DFT results

1. La3TaO7 (Cmmm, No. 65), electron carriers: r2SCAN + spin-orbit coupling thermopower at 600 K for a doping level of 1e+18 cm⁻³ -680 μV K⁻¹, thermopower at 600 K for a doping level of 1e+19 cm⁻³ -482 μV K⁻¹, thermopower at 600 K for a doping level of 1e+20 cm⁻³ -285 μV K⁻¹, thermopower at 600 K for a doping level of 1e+21 cm⁻³ -99 μV K⁻¹
2. Lu2MoO6 (C2/c), electrons: HSE06 + spin-orbit coupling (remark: The electrons are so heavy that they may hop rather than move in bands, which the calculation assumes) thermopower at 600 K for a doping level of 1e+18 cm⁻³ -745 μV K⁻¹, thermopower at 600 K for a doping level of 1e+19 cm⁻³ -547 μV K⁻¹, thermopower at 600 K for a doping level of 1e+20 cm⁻³ -348 μV K⁻¹, thermopower at 600 K for a doping level of 1e+21 cm⁻³ -151 μV K⁻¹